First-principles data

Q: What does LDA give for tritin tetraoxide [P21/c, monoclinic]?
A: The lowest optical phonon frequency at Γ (imaginary shown as negative) is 79.85 cm^-1.

Q: What does PET-MAD-S 1.6 (machine-learned potential) give for Mg4Ag5PdSn2 [Cm, monoclinic]?
A: The ΔHf is -0.23 eV per atom.

Q: What does HSE06+D3(BJ) give for Sn3GeS2Se6 [P3m1, trigonal] ((0001) plane strained biaxially by +1.6%)?
A: The computed smallest valence-to-conduction band gap at the same k-point is 1.219 eV, the strain energy per atom is 5.277 meV atom⁻¹ and the mean biaxial stress (tension positive) is 2.247 GPa.

Task: estimate the HSE06 result for Pb3Cd2SeTe4 [R-3m].
Answer: computed smallest valence-to-conduction band gap at the same k-point 1.188 eV

Q: What does r2SCAN give for ordered Ga0.2Al0.8P [I-4m2, tetragonal] (remark: doubtful)?
A: The average electron effective mass is 0.33 m₀.

Q: What does r2SCAN+SOC give for MgRhPtAl [F-43m, cubic] (remark: doubtful: it includes the strain energy of another functional's geometry)?
A: The ΔHf is -0.96 eV per atom.

Q: What does PET-OMat-S (machine-learned potential) give for Pb2CdSnTe4 [R3m, rhombohedral]?
A: The ΔHf is -0.35 eV per atom.

Task: estimate the PET-OMat-S (machine-learned potential) result for Fe2Ni3Ag [P4/mmm, tetragonal].
Answer: ΔHf 0.06 eV per atom

Q: What does r2SCAN+rVV10 give for Ta3NbRh4In2 [Amm2, orthorhombic] ((010)-plane biaxial strain: +1.6%, cell clamped out of plane)?
A: The DOS within ~0.2 eV of EF is 0.709 states/eV per atom.

Task: estimate the HSE06 result for Ta2V2CN [Pm, monoclinic].
Answer: computed band gap Eg 0.00 eV

Q: What does MS2 give for Sr2Ir2GaSn [P4mm, tetragonal]?
A: The DOS within ~0.2 eV of EF is 0.531 states/eV per atom.

Q: What does AM05 give for Sr2BaAl [P4mm, tetragonal]?
A: The atomic volume is 40.9 Å3/atom.

Task: estimate the MACE-MPA-0 (machine-learned potential) result for Cd9InSb2 [P-3m1, trigonal].
Answer: stiffness matrix element C44 12.36 GPa and Poisson's ratio (Hill) 0.430

Q: What does GFN1-xTB (tight binding) give for wurtzite carborundum ([11-20], [1-100] shear strain component = +2.4%)?
A: The strain energy per atom is 2.792 meV atom⁻¹ and the τ_shear is 3.294 GPa.

Q: What does r2SCAN+D3(BJ) give for Sb4S4I3Cl [Cm, monoclinic]?
A: The computed band gap Eg is 1.26 eV.

Task: estimate the PBEsol result for ZrNiCuSi2 [I-4m2, tetragonal] (under uniaxial strain of -2.4% in the [100] direction).
Answer: atomic volume 13.6 Å3/atom